DFT results

With HSEsol, we obtain for PaCsTe3 (P6_3/mmc) (non-spin-polarized) a calculated band gap of 0.22 eV. With r²SCAN, we obtain for ZnInGeN3 (Cc) a volume of 12.6 Å³ per atom. Calculations on La4O5 (R-3m) with r²SCAN yield a formation energy of -3.39 eV per atom. Calculations on Zn2OS (P4_12_12) with r²SCAN+rVV10 yield a density of 4.72 g/cm³, an energy above competing phases of 95 meV/atom and a cohesive energy of 3.55 eV/atom. Calculations on AgHf2Se4 (C2/c) with r²SCAN+rVV10 yield a density of 7.69 g/cm³, an energy above competing phases of 38 meV/atom, a cohesive energy of 5.19 eV/atom and a states at Fermi level of 0.11 per eV per atom. With r²SCAN, we obtain for Zr2CuO5 (Cmmm) a net magnetic moment of 0.00 μB per atom. Calculations on Hg2Te (P3m1) with r²SCAN+rVV10 yield a density of 8.89 g/cm³, an energy above competing phases of 58 meV/atom, a cohesive energy of 1.38 eV/atom and a states at Fermi level of 0.22 per eV per atom. Calculations on CuInSn2SiN4 (P21) with r²SCAN+rVV10 yield a formation energy of -0.28 eV per atom.